Calculated properties

gas-phase dissociative ionization e⁻ + SiH3(NEtMe) → SiH3 + NEtMe⁺ (rearranged) + 2 e⁻; B2GP-PLYP-D3(BJ)//ωB97X-D3(BJ) (remark: not checked against measurements); thermochemical threshold energy at 0 K: 8.93 eV
gas-phase dissociative ionization e⁻ + AlMe(iBu) → AlMe + iBu⁺ (rearranged) + 2 e⁻; CCSD(T)//ωB97X-D3(BJ) (remark: not checked against measurements); thermochemical threshold energy at 0 K: 8.25 eV
the gas-phase dissociative electron attachment e⁻ + AlMe2(SiCl3) → AlMe(SiCl3) + CH3⁻; r²SCAN-D4//ωB97X-D3(BJ) (remark: not checked against measurements); thermochemical threshold energy at 0 K: 3.33 eV
H⁻ formation from gaseous WHF5 by electron-induced ion-pair dissociation, leaving WF5⁺; PBE0-D3(BJ)//ωB97X-D3(BJ) (remark: not checked against measurements); thermochemical threshold energy at 0 K: 10.39 eV
gas-phase ion-pair formation e⁻ + ZrMe → Zr⁺ + CH3⁻ + e⁻; ωB97M-V//ωB97X-D3(BJ) (remark: not checked against measurements; a ground state's spin is unsure; an atom's spin-orbit lowering may be too small); thermochemical threshold energy at 0 K: 9.11 eV
gas-phase dissociative ionization e⁻ + ZnCl(Me-amd) → Zn(Me-amd) + Cl⁺ + 2 e⁻, Me-amd: N,N'-dimethylacetamidinato; PBE0-D3(BJ)//ωB97X-D3(BJ) (remark: not checked against measurements); thermochemical threshold energy at 0 K: 17.59 eV
gas-phase dissociative electron attachment e⁻ + Ru(CO)3(thf) → Ru(CO)2(thf)⁻ + CO, thf: tetrahydrofuran; ωB97M-V//ωB97X-D3(BJ) (remark: not checked against measurements); thermochemical threshold energy at 0 K: 1.04 eV
gas-phase dissociative electron attachment e⁻ + Ta(NtBu)H → TaH + NtBu⁻; CCSD(T)//ωB97X-D3(BJ) (remark: not checked against measurements; a ground state's spin is unsure; lacks the spin-orbit correction); thermochemical threshold energy at 0 K: 5.96 eV
MoO2Br⁻ formation by electron attachment to gas-phase MoO2ClBr with loss of a neutral chlorine atom; B2GP-PLYP-D3(BJ)//ωB97X-D3(BJ) (remark: not checked against measurements; a ground state's spin is unsure); thermochemical threshold energy at 0 K: 2.02 eV
ionizing electron–molecule collision e + Mo(NH3) → NH3 + Mo⁺ + 2e in the gas phase; ωB97M-V//ωB97X-D3(BJ) (remark: not checked against measurements; a ground state's spin is unsure); thermochemical threshold energy at 0 K: 7.12 eV
gas-phase dissociative electron attachment e⁻ + Hdmpd → CH3CCHC(CH2)CH3 + CH3⁻, parent molecule: 2,4-dimethyl-1,3-pentadiene; PBE0-D3(BJ)//ωB97X-D3(BJ) (remark: not checked against measurements); thermochemical threshold energy at 0 K: 4.02 eV
the gas-phase dissociative electron attachment e⁻ + SiF(OH)2 → Si(OH)2 + F⁻; r²SCAN-D4//ωB97X-D3(BJ) (remark: not checked against measurements); thermochemical threshold energy at 0 K: 1.53 eV
gas-phase dissociative electron attachment e⁻ + Mo(tBu)F5 → Mo(tBu)F4 + F⁻; B2GP-PLYP-D3(BJ)//ωB97X-D3(BJ) (remark: not checked against measurements); thermochemical threshold energy at 0 K: -0.03 eV
the gas-phase dissociative electron attachment e⁻ + GaMe2(OiPr) → GaMe2⁻ + OiPr; ωB97M-V//ωB97X-D3(BJ) (remark: not checked against measurements); thermochemical threshold energy at 0 K: 3.13 eV
the gas-phase dissociative electron attachment e⁻ + CF3CH2CF3 → CF3CH2CF2 + F⁻, parent molecule: 1,1,1,3,3,3-hexafluoropropane; ωB97M-V//ωB97X-D3(BJ) (remark: not checked against measurements); thermochemical threshold energy at 0 K: 2.06 eV
gas-phase ion-pair formation e⁻ + Zr(NHMe)(OMe)3 → Zr(OMe)3⁺ + NHMe⁻ + e⁻; PBE0-D3(BJ)//ωB97X-D3(BJ) (remark: not checked against measurements); thermochemical threshold energy at 0 K: 9.33 eV
gas-phase dissociative electron attachment e⁻ + MoCl2(OMe) → MoCl(OMe)⁻ + Cl; r²SCAN-D4//ωB97X-D3(BJ) (remark: not checked against measurements); thermochemical threshold energy at 0 K: 2.88 eV
MoHCl3⁻ formation by electron attachment to gas-phase MoHCl4 with loss of a neutral chlorine atom; r²SCAN-D4//ωB97X-D3(BJ) (remark: not checked against measurements); thermochemical threshold energy at 0 K: 0.23 eV
RuOCl⁻ formation by electron attachment to gas-phase RuOCl2 with loss of a neutral chlorine atom; ωB97M-V//ωB97X-D3(BJ) (remark: not checked against measurements; a ground state's spin is unsure); thermochemical threshold energy at 0 K: 0.97 eV
gas-phase dissociative electron attachment e⁻ + GaMe2(OSiH3) → GaMe2⁻ + SiH3O; PBE0-D3(BJ)//ωB97X-D3(BJ) (remark: not checked against measurements); thermochemical threshold energy at 0 K: 3.84 eV
the gas-phase dissociative electron attachment e⁻ + SiF3(NCO) → SiF2(NCO)⁻ + F; r²SCAN-D4//ωB97X-D3(BJ) (remark: not checked against measurements); thermochemical threshold energy at 0 K: 4.50 eV
the gas-phase dissociative electron attachment e⁻ + Mo(dmae)2 → Mo(dmae) + dmae⁻, dmae: 2-dimethylaminoethoxo; ωB97M-V//ωB97X-D3(BJ) (remark: not checked against measurements; a ground state's spin is unsure); thermochemical threshold energy at 0 K: 3.42 eV
SbO2⁻ formation by electron attachment to gas-phase SbO2F with loss of a neutral fluorine atom; ωB97M-V//ωB97X-D3(BJ) (remark: not checked against measurements); thermochemical threshold energy at 0 K: 0.09 eV
dissociative ionization of gaseous RuI by electron impact to form Ru⁺ + I + 2 e⁻; r²SCAN-D4//ωB97X-D3(BJ) (remark: not checked against measurements; includes a large, rough spin-orbit shift; an atom's spin-orbit lowering may be too small); thermochemical threshold energy at 0 K: 10.17 eV